crystal  case  method  distance between Cr and its nearest neighbor Sb in the -2 charge state [Å]  off-center distance of the Cr dopant, charge state -2 [Å]
zinc blende AlSb  point defect Cr_Al  r2SCAN+rVV10  2.65  0.06